Rb2Sr(O2)2 [Ibam]; DD-r2SCANH with spin-orbit coupling; calculated bandgap 6.5 eV